DFT results

Ti₂Mo₂S₅Te₃ in P3m1, No. 156; rVV10; volume 22.0 Å³ per atom
Ga₃AlN₃As in Pm, No. 6, +1.2% (001) biaxial strain; SevenNet-0 (machine-learned potential); volume 14.2 Å³ per atom